[HISS] H_i near the SiO2/4H-SiC interface, polar (0001) and (000-1) faces, 4.7 Å into the 4H-SiC from interface 2, the C face, (000-1), of 4H-SiC against SiO2, bonded to 1 C + 1 Si at charge +1, bonded to 3 Si at charge -1, Fermi level at the VBM of 4H-SiC, against H2 molecules (remark: one site in one model; not checked against measurements): formation energy (q = +1) = 0.38 eV, formation energy (q = 0) = 3.14 eV, formation energy (q = -1) = 4.65 eV
[DFT (r2SCAN)] interstitial F at the coincidence interface of B20 CoSi(001) with Ti-terminated TiN(111), one solute atom per 1.15 nm², matched at 6:15 surface cells, rotated by 0°, TiN strained by 1.5% and -2.4% (remark: not checked against measurements; an idealized interface, with no sites tried inside the TiN; may not be fully relaxed; the host has moments that may be an artifact; the interface was relaxed in a higher electronic state; the conductor would break within itself first): fracture-surface segregation energy of an interstitial solute relative to bulk CoSi, solute on the TiN side (negative if bound) = -8.06 eV
[PBEsol ΔSCF on r2SCAN+rVV10 geometries] clean W(110), surface W atom (bonded to 10 W, and to Hf of the adsorbate; level with the adsorbate-free surface's top heavy atom) beside the adsorbed product of the step Hf(NMe2)4 → Hf(NMe2)3* + NMe2*, adsorbed at an areal density of 0.88/nm² (remark: its lab check passed, but had no case like this; the product may have lower forms): W 4f7/2 BE (vs. EF, one-point calibration to experiment) = 30.94 eV, ΔBE(W 4f7/2) vs. the substrate peak = -0.45 eV
[r2SCAN on r2SCAN+rVV10 geometries] hydroxylated monoclinic HfO2(-111), with 2.3 terminal OH and 2.3 bridging OH per nm², Ga atom (bonded to 3 C, and to O of the surface) of intact adsorbed GaEt3, coverage 0.76 per nm²: net Bader charge of the gallium atom in the ground state = 1.32 e, Bader charge on Ga in the core-hole state, including the charge of the hole = 1.58 e, number of electrons gained by the adsorbate on core-hole formation from Bader analysis, which overestimates the charge transfer = 0.16